Simulation summary

Within r²SCAN+rVV10, tricarbonyl(2,3-dimethylbutadiene)ruthenium adsorbed on a full inhibitor layer of ethanol (bound by EtOH → C2H5O* + ½ H2; 6.7 per nm²), less one molecule per cell, on bare TiN(100) (1.78 nm² cell) (remark: not checked against measurements; its electronic state is in doubt) is found to have a molecular ΔE_ads (negative for binding) of -0.63 eV.